Computed values

Calculations on SnSO4 (Pnma) with rVV10 yield a computed smallest direct gap of 3.864 eV.

With PET-MAD-S 1.6 (machine-learned potential), we obtain for alpha-CsCl (Pm-3m) (+1.5% biaxial strain in the (111) plane, other dimensions held) an energy relative to the unstrained cell of 2.809 meV/atom and a mean in-plane stress, positive in tension of 0.674 GPa.

With DFT-PBEsol, we obtain for RbV₂O₅ (Pmmn, orthorhombic) (remark: without LO-TO splitting) a top optical phonon of 1020 cm-1.

Calculations on LaYAl₂O₆ (P-3m1, trigonal) with HSE06@PBE yield a computed smallest direct gap of 5.288 eV.

Calculations on Zr2N2S (P63/mmc) with DFT (r2SCAN) yield a mean electron mass of 0.43 m_e.

With DFT-PBE, we obtain for VOS (Cmmm, orthorhombic) (at p = 8 GPa) (remark: doubtful) a largest spin moment on one atom of 1.236 μB.

Calculations on PbMoO₅ (Amm2, orthorhombic) (keeping the SnMoO₅ lattice) with DFT-PBEsol (remark: doubtful) yield a density of states within about 0.2 eV of the Fermi level of 0.066 states/eV per atom.

Calculations on K2Mg2PSb (P3m1) with DFT-PBE yield a volume of 35.6 Å³/atom.

With MACE-MPA-0 (machine-learned potential), we obtain for HfCoPdSi2 (I-4m2) a bulk modulus of 187 GPa.

With DFT (r2SCAN), we obtain for a sheet of CuNiO4 a net moment of 0.17 μB/atom.

With DFT-PBEsol, we obtain for ThOs₂B₂ (Fddd, orthorhombic) ((010)-plane biaxial strain: +0.5%) a volume of 15.0 Å³/atom.

With DFT (LDA), we obtain for ZrSe₂ (zirconium diselenide) (P-3m1, trigonal) a lowest optical phonon at the zone centre (negative if imaginary) of 105.6 cm⁻¹.